Within LAK on r²SCAN geometries, the nearest metal to an H on metal at an O vacancy holding two H (charge +2) in amorphous In-Zn mixed oxide with a molar In-to-Zn ratio of 1:1 (remark: such values missed their lab check, which had only other elements; a learned potential made the glass; some sites include a lasting rearrangement of the glass) is found to have an unsigned ¹¹⁵In QCC (C_Q), avg. of 4 In sites of 155 MHz, a ¹¹⁵In nuclear quadrupole coupling constant C_Q (absolute value, minimum over 4 indium sites) of 104 MHz, a magnitude of the ¹¹⁵In NQCC C_Q, highest of 4 In-occupied sites of 192 MHz and a site-to-site variation in the absolute ¹¹⁵In quadrupole coupling constant C_Q (1σ, 4 indium sites) of 44 MHz.

Within r2SCAN, the nearest metal to an H on metal at interstitial H (charge -1) in amorphous In-Ga oxide (In:Ga = 1:2) (remark: such values missed their lab check, which had only other elements; a learned potential made the glass; some sites include a lasting rearrangement of the glass; most sites probably have a lower form) is found to have an unsigned ¹¹⁵In QCC (C_Q), avg. of 10 In sites of 278 MHz, a ¹¹⁵In nuclear quadrupole coupling constant C_Q (absolute value, minimum over 10 indium sites) of 205 MHz, a magnitude of the ¹¹⁵In NQCC C_Q, highest of 10 In-occupied sites of 397 MHz, a site-to-site variation in the absolute ¹¹⁵In quadrupole coupling constant C_Q (1σ, 10 indium sites) of 64 MHz, a ¹¹⁵In NQCC magnitude abs(C_Q), averaged over the 3 sites where it is bonded to 4 O and 1 H of 243 MHz and a ¹¹⁵In NQCC magnitude abs(C_Q), averaged over the 6 sites where it is bonded to 5 O and 1 H of 275 MHz.

A metal with a share of the trapped electrons at interstitial H (charge -1; with two electrons trapped on metals) in amorphous In-Ga-Zn oxide (In:Ga:Zn = 5:1:3) was studied in LAK on r²SCAN geometries (remark: such values missed their lab check, which had only other elements; a learned potential made the glass; most sites may ionize in a larger cell; some sites aren't minima in HSE06; most sites include a lasting rearrangement of the glass; most sites are probably less stable than at charge +1), where its unsigned ¹¹⁵In QCC (C_Q), avg. of 32 In sites equals 243 MHz, its ¹¹⁵In nuclear quadrupole coupling constant C_Q (absolute value, minimum over 32 indium sites) equals 74 MHz, its magnitude of the ¹¹⁵In NQCC C_Q, highest of 32 In-occupied sites equals 433 MHz, its site-to-site variation in the absolute ¹¹⁵In quadrupole coupling constant C_Q (1σ, 32 indium sites) equals 84 MHz, its mean absolute nuclear quadrupole coupling constant C_Q of indium-115 across the 8 sites with 3 bonded oxygen neighbours equals 323 MHz and its mean absolute nuclear quadrupole coupling constant C_Q of indium-115 across the 17 sites with 4 bonded oxygen neighbours equals 219 MHz.

Within LAK on r²SCAN geometries, a metal with a share of the trapped electrons at interstitial H (charge -1; with two electrons trapped on metals) in low-density non-crystalline InGaZnO4 (mass density 5.24 g/cm³) (remark: such values missed their lab check, which had only other elements; a learned potential made the glass; some sites may ionize in a larger cell; some sites aren't minima in HSE06; most sites include a lasting rearrangement of the glass; most sites are probably less stable than at charge +1) is found to have an unsigned ¹¹⁵In QCC (C_Q), avg. of 37 In sites of 308 MHz, a ¹¹⁵In nuclear quadrupole coupling constant C_Q (absolute value, minimum over 37 indium sites) of 103 MHz, a magnitude of the ¹¹⁵In NQCC C_Q, highest of 37 In-occupied sites of 473 MHz, a site-to-site variation in the absolute ¹¹⁵In quadrupole coupling constant C_Q (1σ, 37 indium sites) of 89 MHz and a mean absolute nuclear quadrupole coupling constant C_Q of indium-115 across the 14 sites with 4 bonded oxygen neighbours of 292 MHz.

A metal with a share of the trapped electrons at interstitial H (charge -1; with two electrons trapped on metals) in amorphous In-Ga-Zn oxide (In:Ga:Zn = 2:1:3) was studied in r2SCAN (remark: such values missed their lab check, which had only other elements; a learned potential made the glass; some sites may ionize in a larger cell; some sites aren't minima in HSE06; most sites include a lasting rearrangement of the glass; most sites are probably less stable than at charge +1), where its mean absolute nuclear quadrupole coupling constant C_Q of indium-115 across the 7 sites with 5 bonded oxygen neighbours equals 309 MHz.

Within r2SCAN, the nearest metal to an H on metal at an O vacancy holding two H (charge 0) in amorphous In-Ga-Zn oxide (In:Ga:Zn = 5:1:6) (remark: such values missed their lab check, which had only other elements; a learned potential made the glass; most sites include a lasting rearrangement of the glass) is found to have an unsigned ¹¹⁵In QCC (C_Q), avg. of 4 In sites of 208 MHz, a ¹¹⁵In nuclear quadrupole coupling constant C_Q (absolute value, minimum over 4 indium sites) of 145 MHz, a magnitude of the ¹¹⁵In NQCC C_Q, highest of 4 In-occupied sites of 339 MHz and a site-to-site variation in the absolute ¹¹⁵In quadrupole coupling constant C_Q (1σ, 4 indium sites) of 88 MHz.

Within LAK on r²SCAN geometries, a metal with a share of the trapped electrons at an O vacancy holding one H (charge -1; with two electrons trapped on metals) in amorphous In-Ga-Zn-O (In:Ga:Zn = 4:2:3) (remark: such values missed their lab check, which had only other elements; a learned potential made the glass; most sites may ionize in a larger cell; some sites include a lasting rearrangement of the glass; most sites are probably less stable than at charge +1) is found to have an unsigned ¹¹⁵In QCC (C_Q), avg. of 27 In sites of 256 MHz, a ¹¹⁵In nuclear quadrupole coupling constant C_Q (absolute value, minimum over 27 indium sites) of 138 MHz, a magnitude of the ¹¹⁵In NQCC C_Q, highest of 27 In-occupied sites of 465 MHz, a site-to-site variation in the absolute ¹¹⁵In quadrupole coupling constant C_Q (1σ, 27 indium sites) of 73 MHz and a mean absolute nuclear quadrupole coupling constant C_Q of indium-115 across the 9 sites with 3 bonded oxygen neighbours of 284 MHz.